First-principles data

[DFT-r2SCAN] Ge3Y2(121) surface in Immm: surface energy = 0.94 J/m^2
[DFT-r2SCAN] As2CrFe(120) surface in Pnnm (remark: perhaps lowered by a distortion): surface energy = 1.03 J/m^2
[DFT-r2SCAN] ZnGaAsS in R3m, (01-18) surface: surface energy = 0.61 J/m^2
[DFT-r2SCAN] orthorhombic Cu8S6Si(010) surface: surface energy = 0.30 J/m^2